DFT results

1. amorphous WO3 with 4.1 OH per nm² (a model of tungsten's native oxide), MoCl5 adsorbed on a full inhibitor layer of acetic acid (bound by AcOH + OH* → C2H3O2* + H2O; 3.4 per nm²), 1.46 nm² cell: r²SCAN+rVV10 (remark: one patch of a glass that a learned potential made) shortest distance from the molecule's Mo to an inhibitor's O 2.16 Å, height of the precursor's Mo above the undisturbed layer's top heavy atom 1.0 Å, net Bader charge of the adsorbed molecule -0.08 e